Within optB88-vdW, a (11-20) slab of W-Co compound WCo in R-3m (thickness t = 6.7 Å) is found to have a net magnetic moment of 0.37 μB/atom.
A (11-20) slab of strontium cobalt germanide SrCoGe2 in R-3m (thickness t = 4.0 Å) was studied in GGA-PBEsol, where its net magnetic moment equals 0.00 μB/atom.
Within PBEsol+SOC, a (001) slab of Fe-Pt compound FePt2 in I41/amd (thickness t = 5.7 Å) is found to have a net magnetic moment of 1.29 μB/atom.
Within HSEsol, the Nb-W-Co compound Nb3WCo2 in P4/mmm is found to have a net magnetic moment of 0.57 μB/atom.
A (110) slab of L21 Co2GaTa (thickness t = 8.3 Å) was studied in r2SCAN meta-GGA (remark: doubtful), where its net magnetic moment equals 0.32 μB/atom.
Within r2SCAN+D3(BJ), VSn2S5Se in Cm is found to have a net magnetic moment of 0.11 μB/atom.
The (11-20) surface of Cr4InAlC2 in P-6m2 (4.3 Å film) was studied in GGA-PBEsol, where its net magnetic moment equals 0.38 μB/atom.
The (001) surface of ZrCo4P2 in P42/mnm (3.5 Å film) was studied in GGA-PBEsol, where its net magnetic moment equals 0.55 μB/atom.
Within r2SCAN+rVV10, the manganese copper germanide Mn3Cu4Ge2 in P-62m is found to have a net magnetic moment of 1.19 μB/atom.
AgCr4Se4Te4Zn in Imm2 was studied in r2SCAN+rVV10, where its net magnetic moment equals 0.82 μB/atom.
Within r2SCAN meta-GGA, the Fe-Co-Pd compound Fe3Co3Pd in I4mm is found to have a net magnetic moment of 2.04 μB/atom.
Within r2SCAN meta-GGA, the potassium palladium cobalt sulfide K2Pd2CoS4 in Fmmm is found to have a net magnetic moment of 0.11 μB/atom.
Within mBEEF, MnAl in P4/mmm is found to have a net magnetic moment of 1.28 μB/atom.
the barium cobalt tantalum oxide BaCoTaO5 in C2/c was studied in GGA-PBEsol, where its net magnetic moment equals 0.50 μB/atom.
A (100) slab of Cr-Ru compound CrRu3 in Imm2 (thickness t = 6.7 Å) was studied in r2SCAN+rVV10 (remark: doubtful), where its net magnetic moment equals 0.30 μB/atom.
Within PBEsol+SOC, a (10-10) film of MgLaCu2 (about 8 Å thick, with Co for the outermost Cu) is found to have a net magnetic moment of 0.21 μB/atom.
Within vdW-DF, a (100) slab of potassium manganese iodide K2MnI5 in I4mm (thickness t = 4.2 Å) is found to have a net magnetic moment of 0.50 μB/atom.
Within PBEsol+SOC, a (100) slab of Gd-Au-Sn compound Gd2Au2Sn in P4/mbm (thickness t = 3.9 Å) is found to have a net magnetic moment of 2.84 μB/atom.
A (11-20) slab of Co-Pd-Ni compound Co3PdNi2 in P-6m2 (thickness t = 7.6 Å) was studied in vdW-DF2, where its net magnetic moment equals 1.14 μB/atom.
Experimentally, AlGeMn (P4/nmm) has a saturation moment per atom of 0.567 μB (Cu2Sb type). Cu2Sb-type AlGeMn was studied in SOGGA, where its net magnetic moment equals 0.60 μB/atom.
Within r2SCAN meta-GGA, a (111) slab of U-Al compound UAl3 in Pm-3m (thickness t = 4.9 Å) (remark: not the ground state) is found to have a net magnetic moment of 0.75 μB/atom.
Within GGA-PBEsol, the barium nickel nitride Ba2NiN2 in I4/mmm is found to have a net magnetic moment of 0.40 μB/atom.
A (10-10) film of VNi3 (about 8 Å thick, with Co for the outermost Ni) was studied in BEEF-vdW (remark: doubtful), where its net magnetic moment equals 0.10 μB/atom.
The (0001) surface of CrIr3 in P63/mmc (4.3 Å film) was studied in r2SCAN meta-GGA, where its net magnetic moment equals 0.54 μB/atom.
Within HSE06 hybrid DFT, the manganese palladium platinum telluride Mn2PdPtTe8 in C2/m is found to have a net magnetic moment of 0.54 μB/atom.
A (110) slab of Nb-V-Mn compound NbVMn2 in P4/mmm (thickness t = 6.2 Å) was studied in GGA-PBEsol (remark: doubtful), where its net magnetic moment equals 0.32 μB/atom.
A (100) slab of V-Cr-Mn compound VCr2Mn in I4/mmm (thickness t = 6.0 Å) was studied in GGA-PBEsol (remark: doubtful), where its net magnetic moment equals 0.14 μB/atom.
Within r2SCAN meta-GGA, the Fe-Co-Ga compound Fe4CoGa2 in R-3m is found to have a net magnetic moment of 1.64 μB/atom.
Within HISS, the (001) surface of NaMnSi2O6 in C2/c (10.4 Å film) is found to have a net magnetic moment of 0.40 μB/atom.
Within vdW-DF2, Fe2Mo in P63/mmc is found to have a net magnetic moment of 0.39 μB/atom.
Within r2SCAN meta-GGA, the iron indium germanide Fe6InGe in P4/mmm is found to have a net magnetic moment of 1.91 μB/atom.
A slab cut parallel to the (100) plane of yttrium manganese palladium silicide YMnPdSi2 (approx. thickness 8 Å, Re instead of the outermost Mn) was studied in SOGGA, where its net magnetic moment equals 0.10 μB/atom.